Simulation summary

[HISS] BaMnRhP2 (space group I-4m2), (100) surface, 3.9 Å film: average DOS within approximately ±0.2 eV of the Fermi level = 0.151 states/eV per atom, DOS spin polarization near E_F = 9.52 %, largest local spin magnetic moment μ_spin = 4.026 μ_B
[PBEsol] AuAgCu2 (space group Pmmm), (110) surface, 4.4 Å film: average DOS within approximately ±0.2 eV of the Fermi level = 0.290 states/eV per atom
[r²SCAN] V8GaC4 (space group P-1), neutral V vacancy (site 4 of 4), 26-atom cell, from the pure elements: E_form = 3.91 eV
[HSE06] monoclinic AuAsO3(100) surface (space group C2/m, #12), 9.7 Å film: ionization potential = 6.22 eV
[SevenNet-0 (machine-learned potential)] rhombohedral Sc5N4 (space group R-3m, #166), neutral vacant Sc site (site 3 of 3), 36-atom cell, N-rich: E_form = 1.61 eV
[r²SCAN] HfCuSi2 (space group P4/nmm), (100) surface, 9.1 Å film: surface energy γ = 2.11 J/m²
[mBEEF] tetragonal Pt2CuAl (space group I4/mmm, #139): average DOS within approximately ±0.4 eV of the Fermi level = 0.250 states/eV per atom
[r²SCAN] alpha-Ga2O3, Li-for-Ga substitution, 1 in 16: calculated largest spacing between adjacent energy levels near the Fermi level = 3.418 eV, calculated gap between the highest occupied and lowest unoccupied levels = 0.000 eV [experimental value: undoped Ga2O3 (α, corundum, R-3c): band gap 5.1 eV]
[PBEsol] orthorhombic Hf2ZrRhAu2Al3 (space group Amm2, #38), Ti-for-Zr substitution, 1 in 4: substitution energy E_sub = 0.62 eV
[r2SCAN+rVV10] trigonal SnB2O3F2 (space group P31m, #157), two-dimensional structure, 2 layers (remark: doubtful): electron affinity χ = 10.34 eV
[DD-r2SCANH] monoclinic NbVO5 (space group C2, #5): calculated largest spacing between adjacent energy levels near the Fermi level = 3.803 eV, calculated gap between the highest occupied and lowest unoccupied levels = 3.803 eV
[PBEsol+D3(BJ)] orthorhombic Ga2AlSb3 (space group Pmm2, #25): calculated largest spacing between adjacent energy levels near the Fermi level = 0.330 eV, calculated gap between the highest occupied and lowest unoccupied levels = 0.330 eV
[HSE06] tetragonal LiAgSO4(100) surface (space group I-4, #82), 7.6 Å film: ionization potential = 7.89 eV
[HSE12] VRh3 (space group Pm-3m), Si substituting for Rh, 1 in 24: average DOS within approximately ±0.4 eV of the Fermi level = 0.354 states/eV per atom
[HSEsol] LaCuAlSi2 (space group I-4m2), (100) surface, 4.1 Å film (remark: doubtful: it includes the strain energy of another functional's geometry): surface energy γ = 1.35 J/m²
[HSEsol] Ir3RhSi4 (space group Pm): average DOS within approximately ±0.4 eV of the Fermi level = 0.273 states/eV per atom